Calculated properties

Calculations on the (110) facet of B3 aluminum arsenide (10.1 Å film) with DFT (PBE) yield an ionization energy of 5.32 eV. Experimentally, AlAs (F-43m) has an ionisation energy of 6 eV.
Calculations on Hf substituting for Ti (site 2 of 2) in ZrTi3Si8 (space group Cm) (1 in 6) with PW91 (remark: doubtful: it includes the strain energy of another functional's geometry) yield a substitution energy E_sub of 0.04 eV.
With optB88-vdW, we obtain for Hg_Se[0] in tiemannite (mercury selenide) (32-atom cell) a calculated HOMO-LUMO gap of 0.000 eV.
With HSE06 hybrid DFT, we obtain for the (112̄0) facet of Al₂NP (space group No. 156) (8.7 Å film) a calculated lowest direct bandgap of 1.966 eV.
With PBE+D3(BJ), we obtain for Bi2Sb2Se3TeS2 (space group Pm) (remark: doubtful: the gap is so narrow that the bands may be inverted) a directional harmonic mean hole mass ⟨1/m_h*⟩⁻¹ of 0.327 m_e.
Calculations on a sheet of PbSnO2 (space group I-4m2) (1 layer) with r²SCAN+rVV10 yield an electron affinity (EA) of 2.17 eV.
Calculations on Vac_Se[0] (site 2 of 6) in Zn₅HgSe₆ (space group No. 6) (24-atom cell, from the pure elements) with DFT (PBEsol) yield a defect formation energy of 3.58 eV.
With HSEsol, we obtain for Zn₅Se₄Te (space group No. 119) a calculated E_g of 2.02 eV.